Computed values

Within r2SCAN+rVV10, a (100) slab of KGeNO [Pca21] (14.4 Å film) is found to have a conduction band minimum below the vacuum level of 2.2 eV.